Simulation summary

band alignment (HSE06, as a correction to r2SCAN+rVV10) predicts that the (001) surface of tetragonal ThOSe (#129) has a limiting barrier from CdTe by HSE06 of -0.71 eV, a barrier for holes from CdTe by HSE06 at the most stable face of 0.69 eV and a barrier for electrons from CdTe by HSE06 at the most stable face of -0.71 eV.
band alignment (HSE06, as a correction to r2SCAN+rVV10) gives the (110) surface of chalcopyrite CuGaSe$_{2}$ a limiting barrier from CdTe by HSE06 of -0.11 eV, a barrier for holes from CdTe by HSE06 at the most stable face of -0.11 eV and a barrier for electrons from CdTe by HSE06 at the most stable face of -0.07 eV.
band alignment (HSE06, as a correction to r2SCAN+rVV10) gives the (100) surface of orthorhombic LaInO$_{3}$ (remark: about 0.4 eV less on a face of like energy) a limiting barrier from CdTe by HSE06 of 0.97 eV and a barrier for holes from CdTe by HSE06 at the most stable face of 0.97 eV.
band alignment (HSE06, as a correction to r2SCAN+rVV10) predicts that the (001) surface of monoclinic NaAlMo$_{2}$O$_{8}$ (#15) has a limiting barrier from CdTe by HSE06 of 1.62 eV, a barrier for holes from CdTe by HSE06 at the most stable face of 2.13 eV and a barrier for electrons from CdTe by HSE06 at the most stable face of 1.62 eV.
band alignment (HSE06, as a correction to r2SCAN+rVV10) predicts that the (11$\bar{2}$0) surface of rhombohedral Mg$_{3}$TeO$_{6}$ (#148) (remark: about 0.6 eV more on a face of like energy) has a limiting barrier from CdTe by HSE06 of 1.15 eV and a barrier for holes from CdTe by HSE06 at the most stable face of 1.15 eV.
band alignment (HSE06, as a correction to r2SCAN+rVV10) predicts that the (21$\bar{3}$4) surface of rhombohedral Sr$_{3}$MoO$_{6}$ (#148) (remark: about 0.5 eV less on a face of like energy) has a limiting barrier from CdTe by HSE06 of -0.01 eV and a barrier for holes from CdTe by HSE06 at the most stable face of -0.01 eV.
band alignment (HSE06, as a correction to r2SCAN+rVV10) predicts that the (0001) surface of ilmenite CdTiO$_{3}$ (#148) (remark: about 0.3 eV more on a face of like energy) has a limiting barrier from CdTe by HSE06 of 0.88 eV.
band alignment (HSE06, as a correction to r2SCAN+rVV10) predicts that the (11$\bar{2}$0) surface of hexagonal InAlS$_{3}$ (#169) has a limiting barrier from CdTe by HSE06 of 0.53 eV, a barrier for holes from CdTe by HSE06 at the most stable face of 1.37 eV and a barrier for electrons from CdTe by HSE06 at the most stable face of 0.53 eV.
band alignment (HSE06, as a correction to r2SCAN+rVV10) gives the (21$\bar{3}$4) surface of rhombohedral Ba$_{3}$MoO$_{6}$ (#148) a limiting barrier from CdTe by HSE06 of -0.71 eV, a barrier for holes from CdTe by HSE06 at the most stable face of -0.71 eV and a barrier for electrons from CdTe by HSE06 at the most stable face of 2.92 eV.
band alignment (HSE06, as a correction to r2SCAN+rVV10) gives the (001) surface of monoclinic BaSeO$_{3}$ (#11) (remark: about 0.3 eV more on a face of like energy) a limiting barrier from CdTe by HSE06 of 0.54 eV and a barrier for holes from CdTe by HSE06 at the most stable face of 0.54 eV.
band alignment (HSE06, as a correction to r2SCAN+rVV10) predicts that the (10-10) surface of hexagonal InGaO3 (P63/mmc) has a limiting barrier from CdTe by HSE06 of 0.17 eV, a barrier for holes from CdTe by HSE06 at the most stable face of 1.57 eV and a barrier for electrons from CdTe by HSE06 at the most stable face of 0.17 eV.
band alignment (HSE06, as a correction to r2SCAN+rVV10) predicts that the (01$\bar{1}$1) surface of trigonal Ho$_{2}$O$_{2}$Se (#164) (remark: 4f levels left out) has a limiting barrier from CdTe by HSE06 of -0.33 eV, a barrier for holes from CdTe by HSE06 at the most stable face of -0.33 eV and a barrier for electrons from CdTe by HSE06 at the most stable face of 1.93 eV.
band alignment (HSE06, as a correction to r2SCAN+rVV10) predicts that the (11$\bar{1}$) surface of monoclinic ordered ZnSiAs$_{0.5}$P$_{1.5}$ (#5) (remark: about 0.5 eV less on a face of like energy) has a limiting barrier from CdTe by HSE06 of 0.01 eV and a barrier for holes from CdTe by HSE06 at the most stable face of 0.01 eV.